When monoclinic BeP2 in P21/c (P = 5 GPa) is calculated with GAM, the calculated electronic band gap is 1.15 eV.
In the lab, LaAlO3 (perovskite) shows a band gap of 5.6 eV (d-state bandgap). We ran revM06 on cubic LaAlO3 in Pm-3m and found that its calculated electronic band gap is 6.77 eV.
When orthorhombic Zr3Al4 in Immm is calculated with DFT (PBEsol), the mean atomic volume is 18.6 Å3/atom.
We ran PET-OMAD-S (machine-learned potential) on hexagonal Ca2PdCuP2 in P-6m2 (-1% biaxial strain parallel to (0001)) and found that its mean atomic volume is 18.5 Å3/atom.
We ran hybrid DFT (HSE06) on B2 CaSe and found that its mean atomic volume is 24.1 Å3/atom.
When monoclinic C6H4BCl3N2Te in C2/m is calculated with rVV10, the electron band mass is 2.10 m_e.
We ran OFR2 on Nb5W4 in I4/mmm and found that its density of states N(E) averaged over approximately E_F ± 0.2 eV is 0.773 states/eV per atom.
When Ta2CoAg in Pmm2 is calculated with DFT (r2SCAN), the magnetic moment is 0.43 μB/atom.